{"formula": "HfIr2Si", "sg": "Fm-3m", "case": "non-spin-polarized", "xc": "r2SCAN", "mass density [g/cc]": 15.89, "cohesion energy [eV atom⁻¹]": 6.87, "N(EF) [per eV per atom]": 1.02}
{"formula": "NiFeYGeSi", "sg": "Imm2", "xc": "r2SCAN", "net magnetization [μB per atom]": 0.00}
{"formula": "PtHgCs2F6", "sg": "I4/mmm", "xc": "r2SCAN+rVV10", "volume per atom [Å3/atom]": 19.5}
{"formula": "BeIr2LaB", "sg": "Fdd2", "xc": "PBE", "mass density [g/cc]": 11.11, "energy above the lowest-energy combination of other phases [meV atom⁻¹]": -43, "cohesion energy [eV atom⁻¹]": 6.47, "N(EF) [per eV per atom]": 0.26}
{"formula": "corundum-type titanium sesquioxide", "xc": "r2SCAN+rVV10", "net magnetization [μB per atom]": 0.00}
{"formula": "LaSbOSe2", "sg": "P2_1/c", "xc": "r2SCAN", "ΔEf [eV atom⁻¹]": -1.87}
{"formula": "cobalt metaborate (CoB2O4)", "sg": "Pc", "xc": "r2SCAN+U", "mass density [g/cc]": 4.06, "energy above the lowest-energy combination of other phases [meV atom⁻¹]": 53}
{"formula": "Cs2C2O5", "sg": "P2_1", "xc": "r2SCAN", "volume per atom [Å3/atom]": 18.2}